{"compound": "hexagonal YB2(10-11) on top of tetragonal K2PdCl4(001)", "method": "r²SCAN+rVV10", "shortest distance across [Å]": 2.16, "interface dipole [eV]": 0.78}
{"compound": "tetragonal CuBSe2(101) covered by tetragonal MnGa(001)", "method": "r²SCAN+rVV10 with HSE06 band edges", "remark": "this method failed a lab check: a barrier's change between two metals on one substrate", "electron barrier [eV]": 1.54, "hole barrier [eV]": 0.81}
{"compound": "NbS/GaAs(110) stack", "method": "r²SCAN with HSE06 band edges", "remark": "this method failed its lab check", "electron barrier [eV]": 1.15, "hole barrier [eV]": 0.08}
{"compound": "Hf2Ga3/BeTe(001) stack", "method": "r²SCAN", "interface energy [J/m²]": 1.04}
{"compound": "C15 MgCu2(110) on top of chalcopyrite AgGaTe2(101)", "method": "r²SCAN+rVV10", "remark": "this method failed a lab check: work of separation", "work of separation [J/m²]": 1.63}
{"compound": "Ti2Ga/InAlP2(110) stack", "method": "r²SCAN with HSE06 band edges", "remark": "this method failed its lab check", "electron barrier [eV]": 0.80, "hole barrier [eV]": 1.43}
{"compound": "rutile CoF2(100) on top of orthorhombic YFeO3(001)", "method": "r²SCAN+rVV10", "work of separation [J/m²]": 2.13, "shortest distance across [Å]": 1.91, "interface dipole [eV]": 1.69}
{"compound": "Hg0.25Cd0.75S0.125Se0.875/ZnTe on ZnTe(001)", "method": "HSE06+SOC", "electron barrier from the first layer into the second [eV]": 1.641, "hole barrier from the first layer into the second [eV]": -0.629, "theoretical first layer's gap [eV]": 0.977, "theoretical second layer's gap [eV]": 1.989}
{"compound": "Ruddlesden-Popper Ca3Ti2O7(100) covered by kagome CoSn(10-10)", "method": "r²SCAN+rVV10 with HSE06 band edges", "remark": "this method failed a lab check: a barrier's change between two metals on one substrate", "electron barrier [eV]": 0.85, "hole barrier [eV]": 3.18}
{"compound": "rhombohedral B6As(01-12) covered by bcc Nb(110)", "method": "r²SCAN+rVV10 with HSE06 band edges", "remark": "this method failed a lab check: a barrier's change between two metals on one substrate", "electron barrier [eV]": 1.18, "hole barrier [eV]": 2.21}
{"compound": "Y0.7Si0.3O1.65/MoS2 monolayer interface", "method": "r²SCAN with hybrid band edges", "remark": "a learned potential made the glass; this method failed its lab check", "electron barrier [eV]": 3.145, "hole barrier [eV]": 1.318}
{"compound": "B in place of Si at the interface of SiO2 on Si(001), abrupt model", "system": "1.69×10¹⁴ per cm²", "method": "r²SCAN", "remark": "includes band bending; an idealized interface; this method failed its lab check", "potential step from the dopant (rise of SiO2's bands against Si's) [eV]": 0.44}
{"compound": "I41md NbP(103) on Pnma Sb2S3(101)", "method": "r²SCAN+rVV10", "shortest distance across [Å]": 2.48, "interface dipole [eV]": -0.02}
{"compound": "C15 YPt2(100) on top of orthorhombic MoO3(100)", "method": "r²SCAN+rVV10", "remark": "this method failed a lab check: work of separation", "work of separation [J/m²]": 3.17}
{"compound": "ZrO2 with a WZn overlayer", "method": "r²SCAN", "remark": "a learned potential made the glass", "work function of the parted electrode [eV]": 4.137, "unrelaxed work of separation [J/m²]": 1.244}
{"compound": "Pna21 BeSiN2(120) on P63/mmc BaAgP(10-12)", "method": "r²SCAN+rVV10 with HSE06 band edges", "valence offset (film less substrate) [eV]": -2.71, "conduction offset (film less substrate) [eV]": 3.05}